## PbFCl-type BaFBr, selenium atom occupying a bromine lattice site (Se_Br), 1/8 substitution
LDA results
cell spin magnetic moment: 1 Bohr magnetons
largest atomic spin magnetic moment: 0.794 Bohr magnetons

## Ba4Sr3CaBi4 in I-42m
PBEsol results
DOS near EF (about ±0.4 eV): 1.138 states/eV per atom
largest normal-mode wavenumber at the simulation cell's Brillouin-zone center: 150.9 1/cm

## orthorhombic ordered Ga0.75Al0.25As in Amm2, No. 38
PBEsol results
reciprocal of the direction-averaged inverse hole effective mass: 0.101 mₑ

## trigonal La2Pd6Sn in P-3m1, No. 164
HSE06 results
calculated band-gap energy: 0.00 eV

## CsPbBr3 in Cmcm
HISS+SOC results
calculated smallest valence-to-conduction band gap at the same k-point: 3.177 eV

## triclinic Ba4BO7 in P1, No. 1, far configuration
PBEsol results
calculated largest spacing between adjacent energy levels near the Fermi level: 1.950 eV
calculated E_gap (HOMO-LUMO): 0.000 eV

## LaYPS in R3m, neutral Y vacancy, 52-atom cell
HSEsol results
DOS near EF (about ±0.4 eV): 0.261 states/eV per atom

## orthorhombic Zr4C3O in Cmmm, No. 65, neutral hydrogen interstitial (H_i), 32-atom simulation cell
r2SCAN results
displacement d_max of the most displaced host atom: 0.257 Å

## Pb3O4 in P42/mbc
HSE06 results
calculated band-gap energy: 2.08 eV
measured: band gap = 2.14 eV (red lead)

## trigonal YScCu2O4 in P-3m1, No. 164, silver atom occupying a copper lattice site (Ag_Cu), 1/8 substitution
PBEsol results
energy of substitution: 0.50 eV

## monoclinic BiSbGe2O7 in C2, No. 5
SG4 results
remark: doubtful: the cell and its end members may not have kept one structure
mixing energy relative to Bi2Ge2O7 and Sb2Ge2O7 in the C2/m structure: -2.434 meV atom⁻¹

## tetragonal Zr5TaZn4 in P4/mmm, No. 123
MACE-MPA-0 (machine-learned potential) results
second-order elastic constant C44: 71.52 GPa
Poisson's ratio (Voigt–Reuss–Hill average): 0.334

## tetragonal ordered Zr2.5Ti1.5CoAg3 in I4mm, No. 107
PBEsol results
DOS near EF (about ±0.4 eV): 1.090 states/eV per atom
degree of spin polarisation around EF: 3.47 %
largest atomic spin magnetic moment: 0.641 Bohr magnetons
mixing energy relative to Ti4CoAg3 and Zr4CoAg3 in the P4/mmm structure: 4.215 meV atom⁻¹

## O3-CoO2, two-dimensional structure, 4L
HSE06+D3(BJ) results
largest atomic spin magnetic moment: 1.083 Bohr magnetons

## monoclinic B3NPAs in Cm, No. 8, neutral missing boron atom (v_B) (next to 2 N), 24-atom simulation cell
PBEsol results
DOS near EF (about ±0.4 eV): 0.178 states/eV per atom

## cubic ordered FeCo2In0.75Ga0.25 in Pm-3m, No. 221
PBEsol results
E_f: 0.01 eV/atom

## Pt3PdCoNiSi6 in Pm
PBEsol results
DOS near EF (about ±0.4 eV): 0.166 states/eV per atom
Hill shear modulus: 74.26 GPa
VRH-averaged elastic modulus E: 198.0 GPa
largest normal-mode wavenumber at the simulation cell's Brillouin-zone center: 410.3 1/cm
Poisson's ratio (Voigt–Reuss–Hill average): 0.333
isotropic aggregate VP: 5.385 km s⁻¹

## trigonal Ru5Co in P-3m1, No. 164, copper atom occupying a cobalt lattice site (Cu_Co), dopant: Cu, 25%
WC results
remark: doubtful
cell spin magnetic moment: 3.609 Bohr magnetons

## D019 WIr3 (10-11), 16.1 Å thick film
r²SCAN-L results
DOS near EF (about ±0.2 eV): 0.746 states/eV per atom

## orthorhombic LaIrIn2 (010) in Cmcm, No. 63, 5.1 Å thick film
PBEsol results
DOS near EF (about ±0.2 eV): 0.936 states/eV per atom

## CuAl2O4 spinel, tungsten atom occupying an aluminum lattice site (W_Al), 1/16 substitution
PBEsol+DMFT results
long-time d-shell moment in the paramagnet (maximum over sites): 0.964 Bohr magnetons
maximum equal-time d-shell moment: 0.987 Bohr magnetons

## monoclinic ordered Ge0.7Si0.3 in Cm, No. 8, neutral silicon-on-germanium antisite defect (Si_Ge) (site 4 of 7), 30-atom simulation cell
HSE06 results
calculated largest spacing between adjacent energy levels near the Fermi level: 1.017 eV
calculated E_gap (HOMO-LUMO): 1.017 eV

## tetragonal MnBi2S4 in I4_1/amd, No. 141
PBEsol+SOC results
largest atomic spin magnetic moment: 3.970 Bohr magnetons
maximum absolute site-resolved orbital moment m_orb: 0.011 Bohr magnetons

## orthorhombic ordered Ba0.5Ca1.5Ge in Pmc2_1, No. 26
SevenNet-l3i5 (machine-learned potential) results
incompressibility: 32 GPa

## monoclinic HfSn3S4Se2Te2 in Cm, No. 8
r²SCAN+D3(BJ) results
ρ: 5.650 g/cm^3
mean nearest-neighbour (NN) spacing: 2.624 Å
a-axis lattice constant: 12.63 Å
length of lattice vector b: 7.560 Å
lattice parameter c: 9.105 Å
interaxial angle β in the conventional cell: 133.3 deg

## rhombohedral FeRh4Si2 in R-3m, No. 166
PBEsol+DMFT results
long-time d-shell moment in the paramagnet (maximum over sites): 2.798 Bohr magnetons
maximum equal-time d-shell moment: 2.955 Bohr magnetons

## HfRhPtIn, (100) slab, around 8 angstroms thick, outermost indium swapped out for thallium
HSE06 results
workfunction: 4.27 eV

## tetragonal Ru4AuAl5 in P4/mmm, No. 123
MS-B86bl results
remark: doubtful: it includes the strain energy of another functional's geometry
E_f: -0.70 eV/atom

## Ti6PdAu in Pm-3, In substituting for Pd, 1 in 4
TM results
remark: doubtful: it includes the strain energy of another functional's geometry
energy of substitution: 0.33 eV

## trigonal Y2ZrZn3 (10-10) in P-3m1, No. 164, 8.4 Å thick film
AM05 results
remark: doubtful: it includes the strain energy of another functional's geometry
E_surf: 1.58 J/m²

## orthorhombic Ti3Ga (100) in Pmmn, No. 59, 6.9 Å thick film
HISS results
DOS near EF (about ±0.2 eV): 0.809 states/eV per atom

## monoclinic Ba2P7Br in P2_1/m, No. 11, neutral missing phosphorus atom (v_P) (site 5 of 5), 40-atom supercell, referenced to the pure elements
SevenNet-l3i5 (machine-learned potential) results
E_f: 1.05 eV